Computed values

formula  space group  case  theory  remark  result  measured
B₂NP  P3m1  -  HSE  -  calculated band gap 1.0 eV  -
zirconium tetrabromide (ZrBr₄)  P2/c  on the lattice of ZrCl4  PBE+D3(BJ)  -  average nearest-neighbor distance 2.529 Å; average first-shell bond length around the Br site 2.625 Å  -
WRu2Al  Fm-3m  -  MACE-MPA-0 (machine-learned potential)  -  bulk elastic modulus 300 GPa  -
NaNbS₂  P6₃/mmc  -3% biaxial strain in the (11-20) plane  GGA-PBEsol  -  lattice parameter a 3.316 Å; unit-cell parameter c 13.76 Å; theoretical density 4.456 g cm⁻³; average nearest-neighbor distance 2.517 Å; shortest bond length from Nb to its first coordination sphere 2.450 Å; d_max from Nb to its first coordination shell 2.481 Å  unstrained NaNbS2 (P63/mmc): a = 3.336, c = 14.52 Å
ordered AuGa₀.₅Al₀.₅S₂  I-4  at 3 GPa  GGA-PBE  -  lattice parameter a 5.602 Å; unit-cell parameter c 10.56 Å; theoretical density 6.204 g cm⁻³; average nearest-neighbor distance 2.323 Å; shortest bond length from S to its first coordination sphere 2.262 Å; d_max from S to its first coordination shell 2.491 Å  -
LaYRu₄Sb₄  C2/m  +1.5% uniaxial strain along [001]  GGA-PBE  -  d_max from Ru to its first coordination shell 2.603 Å; average transverse strain -0.515 %  -
Mn₂PI  R-3m  -  r²SCAN  not the ground state  density of states N(E) averaged over approximately EF ± 0.2 eV 0.521 states/eV per atom; mean magnitude of the group velocity on the Fermi surface 3.332 10⁵ m/s; spin polarisation near the Fermi level 31.95 %; largest atomic spin magnetic moment 3.139 μB  -
rock-salt tin(II) telluride  Fm-3m  +2% biaxial strain in the (110) plane  GGA-PBEsol  -  lowest zone-center optical phonon frequency (negative if imaginary) -33.97 cm^-1  -
spinel tin nitride  -  at 12 GPa  GGA-PBEsol  -  electron effective mass m* 0.14 mₑ  -
Hf₂CN  R-3m  -3% biaxial strain in the (0001) plane, other dimensions held  GGA-PBEsol  -  calculated band gap 0.0 eV  -
KHTa2O6  R3  -  SevenNet-l3i5 (machine-learned potential)  without LO-TO splitting  ω_max(Γ) 1191 cm^-1  -
Ga₅AlP₃As₃  Pmm2  -  GFN1-xTB (tight binding)  -  bulk elastic modulus 59 GPa  -